Simulation summary

According to hybrid DFT (HSE06), an O vacancy near the interface of GeO2 on Ge(001) (3.5 Å into the amorphous GeO2 from interface 2, at a site bonded to 2 Ge) (remark: one site in one model; one charge is only metastable; this method missed its lab check; includes rebonding) has an E − E_v of Ge for the vertical -1 → 0 transition of -0.03 eV, a Franck-Condon relaxation energy in charge state 0 after the vertical transition from -1 of 0.98 eV and a ΔQ between the relaxed geometries of charge states 0 and -1 of 10.0 amu^½ Å.